{"compound": "RuH2(PF3)3* → RuH2(PF3)2* + PF3* on Ru(0001)", "method": "RPBE//rev-vdW-DF2", "remark": "an earlier saddle may be higher", "activation energy from the adsorbed reactant [eV]": 0.18}